Simulation summary

DFT-r2SCAN run on rhombohedral SnGe2C5 in R3m finished: formation energy per atom = 1.00 eV/atom
DFT-PBEsol run on rhombohedral ordered AlP0.5Sb0.5 in R-3m finished: electronic density of states near the Fermi level (within about 0.2 eV) = 0.362 states/eV per atom, shear modulus (VRH average) = 28.03 GPa, VRH-averaged elastic modulus E = 75.62 GPa, Hill-averaged Poisson ratio = 0.349, longitudinal sound speed in the polycrystalline material = 5.215 km s⁻¹, transverse elastic wave velocity in the polycrystal = 2.513 km s⁻¹
GFN1-xTB (tight binding) run on ZrSe2 in P63/mmc (remark: doubtful: it relaxed to a cell whose proportions differ from the given one's by over 8%) finished: volume = 23.9 Å³ per atom
DFT-PBEsol run on Ti3Sn in Pmmn, on the lattice of Ti3Al finished: theoretical VBM–CBM gap = 0.00 eV
BLYP run on tetragonal magnesium indium sulfide MgIn2S4 in P-42m finished: frequency of the lowest Γ-point optical mode (negative values denote imaginary frequencies) = 68.39 cm⁻¹, mean electronic dielectric constant ε_∞ = 5.369, polarization-averaged long-wavelength refractive index = 2.317
DFT-PBEsol run on Cs2NaGaI4 in P2/m finished: hole conductivity effective mass (directional harmonic mean) = 0.967 m₀, shear modulus (VRH average) = 6.21 GPa, VRH-averaged elastic modulus E = 16.21 GPa, Hill-averaged Poisson ratio = 0.305, longitudinal sound speed in the polycrystalline material = 2.306 km s⁻¹
DFT-r2SCAN run on rhombohedral ScRbC2O6 in R-3 finished: static k value = 7.8
DFT-HSE06 run on trigonal lithium thallium sulfide LiTlS in P3m1 (remark: doubtful: it includes the strain energy of another functional's geometry) finished: formation energy per atom = -0.80 eV/atom